Computed values

alpha-CaF2, +1.5% strain along the [001] axis, no transverse cell relaxation by DFT (PBEsol) => mean distance to the nearest neighbour 2.362 Å, shortest distance from Ca to its first shell of neighbours 2.362 Å, longest distance from Ca to its first shell of neighbours 2.362 Å
AlB2-type ZrB2 in P6/mmm, (10-10) plane strained biaxially by +1%, remaining dimensions unchanged by DFT (PBEsol) => mean distance to the nearest neighbour 2.061 Å, shortest distance from B to its first shell of neighbours 1.820 Å, longest distance from B to its first shell of neighbours 1.836 Å
ordered In0.25Al0.75P in P-4m2, with the lattice vectors of InGa3P4 by DFT (PBEsol) => mean distance to the nearest neighbour 2.384 Å, mean distance from the Al site to its 4 nearest neighbours 2.369 Å
GeC in R-3m, (0001) plane strained biaxially by +2.4%, remaining dimensions unchanged by DFT (PBEsol) => mean distance to the nearest neighbour 1.799 Å, shortest distance from Ge to its first shell of neighbours 2.034 Å, longest distance from Ge to its first shell of neighbours 2.034 Å
B2NP in P-4m2, +4.5% uniaxial strain along [001], other dimensions held by DFT (r2SCAN) => mean distance to the nearest neighbour 1.763 Å, shortest distance from P to its first shell of neighbours 1.918 Å, longest distance from P to its first shell of neighbours 1.918 Å
chalcopyrite AgGaTe2, with the lattice vectors of AgInTe2 by DFT (PBEsol) => mean distance to the nearest neighbour 2.753 Å, mean distance from the Ga site to its 4 nearest neighbours 2.726 Å
alpha-Sn in Fd-3m, +2.25% biaxial strain in the (110) plane, other dimensions held by DFT (r2SCAN) => mean distance to the nearest neighbour 2.879 Å, shortest distance from Sn to its first shell of neighbours 2.879 Å, longest distance from Sn to its first shell of neighbours 2.895 Å
wurtzite MgO, with the lattice vectors of ZnO by DFT (PBEsol) => mean distance to the nearest neighbour 1.966 Å, mean distance from the Mg site to its 4 nearest neighbours 1.971 Å